Q: What does r2SCAN+D3(BJ) give for the Li_i⁰ defect in LaHCl2 (P63/mmc) (32-atom host supercell, chemical potentials taken from the elemental phases)?
A: The formation energy is 0.41 eV.

Task: estimate the PET-OMat-S (machine-learned potential) result for the Se_S⁰ defect in PtSSe (P-3m1) (24-atom host supercell, chemical potentials taken from the elemental phases) (remark: doubtful: it includes the strain energy of another functional's geometry).
Answer: formation energy -0.03 eV

Task: estimate the r2SCAN+SOC result for the Xe_i⁰ defect in Sr2AuGa4Ge3 (P-4m2) (40-atom host supercell, chemical potentials taken from the elemental phases) (remark: doubtful: it includes the strain energy of another functional's geometry).
Answer: formation energy 6.18 eV

Task: estimate the PET-OMAD-S (machine-learned potential) result for a neutral Sb-on-Ta antisite in Ta6GaSb (Pm-3) (32-atom cell, from the pure elements).
Answer: formation energy 1.31 eV

Task: estimate the r2SCAN result for the V_N⁰ defect in Ga2NP (P-4m2) (32-atom host supercell, chemical potentials taken from the elemental phases).
Answer: formation energy 3.15 eV

Q: What does PBEsol give for the V_Zr⁰ defect in ZrAuCu4 (F-43m) (24-atom host supercell, chemical potentials taken from the elemental phases)?
A: The formation energy is 3.50 eV.

Q: What does r2SCAN give for the O_i⁰ defect in LaMnSbO6 (P312) (27-atom host supercell, chemical potentials taken from the elemental phases) (remark: doubtful: it includes the strain energy of another functional's geometry)?
A: The formation energy is 1.43 eV.

Q: What does HSE06+D3(BJ) give for the V_S⁰ defect (site 2 of 4) in Sn3PtS4Se4 (P1) (24-atom host supercell, chemical potentials taken from the elemental phases) (remark: doubtful: it includes the strain energy of another functional's geometry)?
A: The formation energy is 2.49 eV.

Task: estimate the HSE06+D3(BJ) result for a neutral S vacancy (site 5 of 6) in Sn2S3Te (P3m1) (48-atom cell, from the pure elements) (remark: doubtful: it includes the strain energy of another functional's geometry).
Answer: formation energy 2.13 eV

Task: estimate the PBEsol result for the V_Ta⁰ defect in TaRu3B (Pm-3m) (35-atom host supercell, chemical potentials taken from the elemental phases).
Answer: formation energy 4.98 eV

Q: What does PBEsol give for a neutral Mg-on-Rh antisite in MgRhCo2C (P4/mmm) (30-atom cell, from the pure elements)?
A: The formation energy is 0.94 eV.

Q: What does HSE06 give for a neutral In vacancy (site 2 of 2) in In2Ga5PAs6 (R3m) (42-atom cell, from the pure elements) (remark: doubtful: it includes the strain energy of another functional's geometry)?
A: The formation energy is 3.23 eV.